Computed values

4H-SiC (P63mc), Ge on Si's site next to O on C's site, 4H polytype, charge 0, C1 symmetry, atom: the defect's O, with 2 Si as neighbours by RPBE at r2SCAN's lattice → highest local vibrational mode (LVM) frequency with only this atom allowed to move 734 cm-1
elementary step MoO(NH3)Cl2* → MoOCl2* + NH3* on the Mo/N termination of β-Mo2N(001) by harmonic transition-state theory on RPBE//rev-vdW-DF2 (remark: the program warned about an electronic state) → log10 of the backward rate constant in site⁻¹ s⁻¹ at 300 °C and unit coverages 6.5
amorphous SiO2 with 4.1 OH/nm², reaction O-H* + (O)2WF4* → (O)3WF3* + HF (later ligand exchange; following O-H* + WF6 → O-WF5* + HF and then O-H* + O-WF5* → (O)2WF4* + HF; the grafted W is bonded to two O of the surface), 1.45 nm² simulation cell by r2SCAN+rVV10 (remark: this method missed its lab check on barriers; a higher saddle may lie on the way; may be largely strain; one patch of a glass that a learned potential made) → reaction barrier 1.98 eV, activation energy of the reverse reaction starting from the adsorbed products 0.07 eV
reaction WF* + H* → W* + HF* on W(110) by optB88-vdW//rev-vdW-DF2 (remark: the same calculation in rev-vdW-DF2 missed its lab check; probably too high; only an estimate, as no saddle converged) → activation barrier from reactants adsorbed at infinite separation 2.38 eV